{"compound": "interstitial H in amorphous In-Hf oxide (In:Hf = 5:1)", "system": "18 sampled sites that can trap electrons, Fermi level at the conduction band minimum", "method": "HSE06", "remark": "a learned potential made the glass; not checked against measurements", "proportion of sites with a stable charge of +1 [%]": 100}
{"compound": "substitutional H on an O site in amorphous indium antimony oxide (In/Sb = 5/1)", "system": "electron chemical potential at the CBM, 6 sampled sites that can bind excess electrons", "method": "DD-PBE0", "remark": "a learned potential made the glass; not checked against measurements", "proportion of sites with a stable charge of +1 [%]": 100}
{"compound": "interstitial H in amorphous In-Al-Zn-O with an In:Al:Zn atomic ratio of 3:1:2", "system": "electron chemical potential at the CBM, 18 sampled sites that can bind excess electrons", "method": "HISS", "remark": "a learned potential made the glass; not checked against measurements", "proportion of sites with a stable charge of +1 [%]": 83, "proportion of sites with a stable charge of -1 [%]": 17}
{"compound": "H_i defect in amorphous In-Y oxide, cation ratio In:Y = 5:1", "system": "electron chemical potential at the CBM, 12 sampled sites that can bind excess electrons", "method": "DD-PBE0", "remark": "a learned potential made the glass; not checked against measurements", "proportion of sites with a stable charge of +1 [%]": 100}
{"compound": "interstitial H in amorphous In-Sn oxide (In:Sn = 1:1)", "system": "12 sampled sites that can trap electrons, Fermi level at the conduction band minimum", "method": "r2SCAN", "remark": "a learned potential made the glass; not checked against measurements", "proportion of sites with a stable charge of +1 [%]": 100}